Simulation summary

compound; space group; system; functional; remark; result
Al(N(CH3)2)Cl adsorbed on Al/Co-terminated CoAl(110); -; -; rev-vdW-DF2; -; "smallest bond length between Al of the adsorbate and Co of the surface 2.45 Å; minimum Al-Al bond length between adsorbate and surface 2.66 Å; smallest bond length between N of the adsorbate and Al of the surface 2.07 Å; r(Al–N) within the adsorbate 1.93 Å; r(C–N) within the adsorbate 1.48 Å; r(Al–Cl) within the adsorbate 2.14 Å"
pair of neutral Ne and Tl atoms in vacuum; -; lowest electronic state found, head-on collision, vs. center-of-mass energy; scalar-relativistic MP2; not checked against measurements; "internuclear separation at closest approach for E = 300 eV 0.766 Å; internuclear separation at closest approach for E = 1000 eV 0.538 Å; internuclear separation at closest approach for E = 3000 eV 0.3665 Å"
nickel monoaluminide; Pm-3m, No. 221; -; DFT (r2SCAN); not checked against measurements; "Schottky defect formation energy per formula unit, non-interacting defects 2.48 eV; exchange antisite (AB + BA) formation energy, defects far apart 2.86 eV; formation energy of an Ni Frenkel pair (isolated vacancy and interstitial) 4.73 eV; formation energy of an Al Frenkel pair (isolated vacancy and interstitial) 7.73 eV"
the gas-phase dissociative ionization e⁻ + SCl3 → SCl2⁺ + Cl + 2 e⁻; -; -; CCSD(T)//ωB97X-D3(BJ); not checked against measurements; thermodynamic threshold (T = 0 K) 10.10 eV